{"formula": "amorphous HfAl2O5 network", "case": "one Ne atom, at one cell's bottleneck, in a ring of 2 Al, 2 Hf and 4 O atoms, centred 1.65 Å from the nearest atom of the undisturbed glass, closest contact Ne to Al 2.15 Å", "xc": "transition-state theory on r²SCAN+rVV10", "remark": "not checked against measurements; a learned potential made the glass; uncertain by an order of magnitude or more; a real film may be far more permeable", "log10 of the permeability in mol/(m s Pa) (that cell's, dilute gas, 25 °C)": -65.0, "log10 of the permeability in mol/(m s Pa) (that cell's, dilute gas, 200 °C)": -46.2, "log10 of the permeability in mol/(m s Pa) (that cell's, dilute gas, 400 °C)": -36.7}
{"formula": "amorphous Si2N2O with 1.7 NH2, 3.4 OH and 3.4 NH per nm²", "case": "Hf atom (bonded to 4 Br, and to 2 N of the surface) of intact adsorbed HfBr4, coverage 0.85 per nm²", "xc": "r²SCAN ΔSCF on r²SCAN+rVV10 geometries", "remark": "its lab check passed, but had no case like this; one small patch, and a learned potential made the glass; the surface is metastable, as it has a lower form; its calibration, in a metal, may not carry over; less sure for a transition metal in a compound", "core-level Hf 4f7/2 binding energy (from the vacuum level of the adsorbate-free surface, calibrated to one measured line) [eV]": 22.12}
{"formula": "diamond-cubic Ge", "case": "Ti interstitial defect, at the measured lattice, charge +1, spin 3/2, about Td symmetry, nucleus: Ti with 10 Ge at 2.57 to 2.88 Å, part of the defect and with the most spin", "xc": "r²SCAN on HSE06 geometries", "remark": "transition-metal guests' couplings missed their lab check; much of the isotropic part may be the PAW potential's error; the orbital term is left out, and may be large; in a test radical the isotropic part was over 25% off the all-electron value", "isotropic ⁴⁷Ti hyperfine coupling a [MHz]": 0.42}
{"formula": "trigonal YOF", "case": "Au interstitial defect", "xc": "r²SCAN with HSE06 band edges", "remark": "a lower state may be missing; the carriers may be the host's own; a charge may not be stable; a further charge may be stable", "highest stable charge [e]": 4}
{"formula": "amorphous GaZnO_x (Ga/Zn = 1/5)", "case": "Zn atom (with a share of the trapped electrons; neighbours O at 1.99, 2.01 and 2.13 Å; nearest metal Zn at 2.48 Å; 1.72 Å from the defect) at an O vacancy holding one H (charge -1; as H on metal; the missing O was bonded to 4 Zn; nearest metals Zn at 1.6 Å, Zn at 1.7 Å, Zn at 1.7 Å, Zn at 2.2 Å and Zn at 3.5 Å)", "xc": "r²SCAN", "remark": "such values missed their lab check; a learned potential made the glass; metals trap two of the electrons, and in HSE06 such forms are almost never as stable as charge +1", "quadrupole coupling C_Q of ⁶⁷Zn [MHz]": 17.9, "field-gradient asymmetry η": 0.71}
{"formula": "bare HfO2(-111) (monoclinic)", "case": "reaction SiH4 → SiH3* + H* (dissociative adsorption), periodic cell with a 1.31 nm² cross section", "xc": "r²SCAN+rVV10", "length of the new Si-O bond in the product [Å]": 1.63, "length of the new H-Hf bond in the product [Å]": 1.85}
{"formula": "cubic AlMo3", "sg": "#223", "case": "Ag substitutional on Mo, Δμi ≤ 0 and vacancy E_f ≥ 0 as the only bounds on the rich limits, no limits from other compounds", "xc": "r²SCAN", "remark": "not checked against measurements", "solution energy (Mo-rich, Ag from bulk Ag) [eV]": 2.54, "solution energy (Al-rich, Ag from bulk Ag) [eV]": 2.20}
{"formula": "amorphous mixed oxide of indium, gallium and zinc in the atomic proportions 2:1:2", "case": "Ga atom (bonded to 4 O; 3.29 Å from the defect) at an O vacancy (charge +2; the missing O was bonded to 1 In, 1 Ga and 1 Zn; nearest metals Ga at 1.9 Å, Zn at 2.0 Å, In at 2.6 Å, Ga at 3.3 Å and Ga at 3.3 Å)", "xc": "r²SCAN", "remark": "such values missed their lab check; a learned potential made the glass; includes a lasting rearrangement of the glass", "quadrupole coupling C_Q of ⁷¹Ga [MHz]": 17.1, "field-gradient asymmetry η": 0.47}